Computed values

We ran r²SCAN+rVV10 on orthorhombic Ag₂HgSiSe₃S (space group Pmn2₁) and found that its calculated band gap is 0.66 eV.
We ran RPBE on the (010) surface of Er2Ni3In5 (space group Cmc21) and found that its DFT (RPBE) adsorption energy for H* is -0.01 eV.
When monoclinic InAsTe₃ (space group P2₁/m) is calculated with r2SCAN, the mean atomic volume is 31.2 A^3/atom.
As measured, IrSb3 (Im-3) has a bulk modulus of 105 GPa (skutterudite, powder, 298 K, Birch fit below 10 GPa, B0' fixed at 6, high-pressure XRD). When skutterudite IrSb₃ is calculated with r²SCAN+rVV10, the K_0 is 112 GPa.
When hexagonal Sn₆SiO₈ (space group P6₃mc) is calculated with r2SCAN, the high-frequency dielectric constant ε_∞ (r2SCAN) is 5.13.
We ran r²SCAN+rVV10 on tetragonal NpRhGa₅ (space group P4/mmm) and found that its mass per unit volume is 9.15 g/cm^3, its decomposition energy (negative if stable) is -25 meV/atom, its cohesive energy E_c is 4.26 eV/atom and its N(E_F) is 0.35 per eV per atom.
We ran r²SCAN+rVV10 on the monoclinic Cs₃(SeH)Se(101) surface (space group P2₁/c) and found that its surface energy σ is 0.26 J/m2.
When orthorhombic Al₄SiC₄ (space group Pnma) is calculated with HSE06 with spin-orbit coupling where it matters, at 300 K, the HSE06 electron DOS mass is 0.64 m_e.
When the cubic ordered Mg₀.₂₅Hg₀.₇₅Te(210) surface (space group P4̄3m) is calculated with r²SCAN+rVV10, the surface energy σ is 0.30 J/m2.
We ran RPBE on the (001) surface of Cu2MgO3 (space group Pmmn) (remark: relaxed again to a volume 12% larger than its try's) and found that its RPBE-calculated adsorption energy E_ads for OH is 0.59 eV.
We ran r2SCAN on triclinic La₇ScNb₂₄O₇₂ (space group P1) (non-spin-polarized) and found that its mass per unit volume is 5.06 g/cm^3 and its cohesive energy E_c is 6.86 eV/atom.
When the orthorhombic SiSe₂(130) surface (space group Ibam) is calculated with r²SCAN+rVV10, the surface energy σ is 0.13 J/m2.
We ran r2SCAN on tetragonal K₂Ta₅O₉ (space group P4/mmm) and found that its ΔE_f is -2.64 eV/atom.
We ran r2SCAN on ThAu2Al2 (space group P4/nmm) and found that its K_0 is 126 GPa.
When orthorhombic Ca₂GeO₄ (space group Pnma) is calculated with r²SCAN+rVV10, the K_0 is 96 GPa.
We ran r²SCAN+rVV10 on orthorhombic ordered CdTe₀.₂₅Se₀.₇₅ (space group Pmm2) and found that its lowest antisite pair formation energy is 3.59 eV.